Simulation summary

Q: What does r²SCAN give for rhombohedral Sr2Ir3Ga in #166?
A: The heat of formation is -0.41 eV atom⁻¹.

Q: What does r2SCAN+U+rVV10 give for KNiCl3 in R-3c?
A: The heat of formation is -1.50 eV atom⁻¹.

Q: What does r²SCAN give for rhombohedral ThCo3Cu2 in #160?
A: The heat of formation is -0.03 eV atom⁻¹.

Q: What does r²SCAN give for Li4MoO5 in P-1?
A: The heat of formation is -2.29 eV atom⁻¹.

Task: estimate the r2SCAN+U result for rhombohedral CeZnF6 in #148.
Answer: heat of formation -3.42 eV atom⁻¹

Q: What does r²SCAN give for orthorhombic LuRuB2 in #62?
A: The heat of formation is -0.70 eV atom⁻¹.

Task: estimate the r2SCAN+rVV10 result for monoclinic Cs2NiO3 in #12.
Answer: heat of formation -1.30 eV atom⁻¹

Q: What does r²SCAN give for monoclinic lanthanum diselenide in #14?
A: The heat of formation is -2.02 eV atom⁻¹.

Task: estimate the r²SCAN result for GdTiGe in I4/mmm.
Answer: heat of formation -0.80 eV atom⁻¹

Q: What does r2SCAN+rVV10 give for double perovskite La2CoFeO6 in #148?
A: The heat of formation is -2.76 eV atom⁻¹.

Task: estimate the r2SCAN+U result for tetragonal Ra2FeTaO6 in #123.
Answer: heat of formation -2.86 eV atom⁻¹

Task: estimate the r2SCAN+rVV10 result for trigonal KBaBiCl6 in #163.
Answer: heat of formation -2.02 eV atom⁻¹